Computed values

HSE06 on r2SCAN+rVV10 geometries run on wurtzite AlN with Cr on 50% of the cation sites, stress-free, one quasi-random Al24Cr24N48 cell, uniform polarization reversal through the layered hexagonal structure (remark: a structure wasn't relaxed in its final electronic state; an electronic state is unsure; a structure has almost no gap, so the k-mesh may be too coarse) finished: computed E_gap (at the transition state) = 0.98 eV